When LaGdCu2O2Se2 in P4mm, tetragonal is calculated with r2SCAN meta-GGA, the electron DOS effective mass is 0.35 m_0, the Nc at 300 K is 5.2e+18 cm^-3, the spacing of the two lowest conduction bands in the spin channel of the CBM is 0.12 eV, the hole effective mass is 0.87 m_0, the hole density-of-states effective mass is 2.1 m_0 and the VB effective density of states at 300 K is 7.6e+19 cm^-3. When Ba8As5Cl in I-4, tetragonal is calculated with r2SCAN+rVV10, the electron DOS effective mass is 0.73 m_0, the Nc at 300 K is 1.6e+19 cm^-3, the energy of the next conduction band above the lowest one is 0.05 eV, the hole effective mass is 1.1 m_0, the hole density-of-states effective mass is 1.8 m_0 and the VB effective density of states at 300 K is 5.8e+19 cm^-3. When TlBi2ScO6 in R3 is calculated with r2SCAN meta-GGA, the electron DOS effective mass is 3.5 m_0, the Nc at 300 K is 1.6e+20 cm^-3, the energy of the next conduction band above the lowest one is 1.22 eV, the hole effective mass is 3.1 m_0, the hole density-of-states effective mass is 6.3 m_0 and the VB effective density of states at 300 K is 3.9e+20 cm^-3. When Sr3Th2PuAs6 in C2/m, monoclinic is calculated with r2SCAN+rVV10, the electron DOS effective mass is 8.3 m_0, the Nc at 300 K is 6e+20 cm^-3, the spacing of the two lowest conduction bands in the spin channel of the CBM is 0.04 eV, the hole effective mass is 0.98 m_0, the hole density-of-states effective mass is 1.0 m_0 and the VB effective density of states at 300 K is 2.6e+19 cm^-3.